DFT results

1. Ba2UCmO6 (#225): r²SCAN+U highest pure quadrupole resonance frequency of oxygen 0.339 MHz
2. Hg2PaBr5 (#139): HSE06 hybrid DFT calculated VBM–CBM gap 0.00 eV
3. Zr5PtZn4 (#123): r2SCAN meta-GGA cell volume per atom 18.4 A^3/atom
4. C4H12CoO9 (#9): r²SCAN+U+rVV10 effective density of states in the valence band at room temperature 7.9e+20 cm⁻³, energy offset ΔE to the next same-spin valence band 0.00 eV, energy separation between the spin-up and spin-down valence-band maxima 0.27 eV
5. Nb2Ru3Al (#65): r2SCAN meta-GGA unsigned quadrupole coupling constant (QCC) of Al 3.42 MHz, highest pure quadrupole resonance frequency of aluminum 1.03 MHz
6. Hf2FeAl3 (#166): r2SCAN meta-GGA (remark: metallic, and in good metals electrons carry most of the heat) bulk-to-shear modulus ratio 1.33, vl 5.64 km/s, speed of sound (transverse waves) 3.46 km/s, mean acoustic wave velocity 3.82 km/s, T_Debye 447 K, amorphous limit of the lattice thermal conductivity 1.1 W/(m·K)
7. CaCoF5 (#8): r²SCAN+U shifted to the HSE06 gap long-wavelength index of refraction 1.54, high-frequency dielectric constant 2.38, optical constant n at 589 nm 1.57, optical birefringence (λ → ∞) 0.075, birefringence value (Δn) at λ = 589 nm 0.085, Abbe number 31
8. KLiBaCl4 (#11): r²SCAN+rVV10 shifted to the HSE06 gap long-wavelength index of refraction 1.68, high-frequency dielectric constant 2.81, optical constant n at 589 nm 1.70, optical birefringence (λ → ∞) 0.026, birefringence value (Δn) at λ = 589 nm 0.028, Abbe number 47
9. ScMn6GaGe5 (P-6m2): r2SCAN meta-GGA shortest Mn–Ge bond length 2.50 Å, shortest Mn–Ga bond length 2.54 Å, Ge–Ge nearest-neighbor distance 2.65 Å, shortest Sc–Ge bond length 2.76 Å
10. Nb3AuN (#63): r2SCAN meta-GGA mean Bader charge on niobium atoms 1.14 e, mean Bader charge on gold atoms -1.61 e, mean Bader charge on nitrogen atoms -1.80 e
11. AgSF (P-1): r2SCAN meta-GGA Drude plasma energy ħΩ_p 1.97 eV, √⟨v_F²⟩ 4.36 ×10⁵ m/s, ρ0λ product 59.5 ×10⁻¹⁶ Ω m², lowest plasma frequency ωp 0.47 eV, maximum plasma frequency 3.08 eV, resistivity scaling figure of merit ρλ for the best axis 26.7 ×10⁻¹⁶ Ω m²
12. VIrSi (P-6m2): r2SCAN meta-GGA density of states at the Fermi energy including spin-orbit interaction 0.62 per eV per atom, spin-orbit-corrected cohesive energy E_coh 5.88 eV per atom
13. RuIr5B4 (#12): r2SCAN meta-GGA cell volume per atom 11.6 A^3/atom
14. NaLi3Pa2Se6 (#12): HSE06 hybrid DFT calculated VBM–CBM gap 1.92 eV
15. CsRb2IrH6 (Fm-3m): r²SCAN shifted to the HSE06 gap + spin-orbit coupling long-wavelength index of refraction 1.85, high-frequency dielectric constant 3.42, optical constant n at 589 nm 1.90, Abbe number 25, direct absorption edge (α = 1 μm⁻¹) 4.39 eV, calculated energy difference ΔE (absorption onset minus band gap) 0.16 eV
16. Rb3Li2GaF9 (P-3m1): r2SCAN meta-GGA Rb 4p orbital occupancy per atom 5.9, Rb 4p-band center vs. EF (occupied states) -6.41 eV, Ga 4s orbital occupancy per atom 0.4, Ga 4s-band center vs. EF (occupied states) -4.82 eV, Ga 4p orbital occupancy per atom 0.6, Ga 4p-band center vs. EF (occupied states) -3.03 eV
17. Ca3In2Ga4 (#12): r2SCAN meta-GGA mean imaginary dielectric constant ε₂ due to interband transitions at wavelengths of 800 to 2500 nm 23
18. LiAc2BiO6 (#14): r2SCAN meta-GGA mean Bader charge on lithium atoms 0.91 e, mean Bader charge on bismuth atoms 2.52 e, mean Bader charge on actinium atoms 2.29 e, mean Bader charge on oxygen atoms -1.34 e
19. Ba2Au4Ga3Bi (#115): r2SCAN meta-GGA real permittivity ε′ at 633 nm -8.7, ε2 at 633 nm 20
20. FeNiPt (Amm2): r2SCAN meta-GGA Fe 3d projected DOS at the Fermi level (states/eV per Fe atom) 0.74, Ni 3d projected DOS at the Fermi level (states/eV per Ni atom) 0.52, Pt 5d projected DOS at the Fermi level (states/eV per Pt atom) 0.24
21. BaPtIn3 (I4mm): r2SCAN meta-GGA CIE 1976 lightness 81, CIELAB red-green coordinate a* 2, CIELAB b* 14, C*ab 14
22. Er4Po3S4 (C2/m): r²SCAN+rVV10 (remark: 4f levels left out) energy above the convex hull 0.0 meV per atom, mass density 7.88 g/cc, E_form (SOC) -1.821 eV per atom
23. Ba2GaGe3 (Fmmm): r2SCAN meta-GGA N(EF) 0.53 per eV per atom
24. holmium nickel borocarbide (#139): r2SCAN meta-GGA absorption cross section per unit volume of a small sphere in water from 400 to 700 nm 17 μm²/μm³, absorption cross section per unit volume of a small sphere in water from 700 to 1350 nm 6.8 μm²/μm³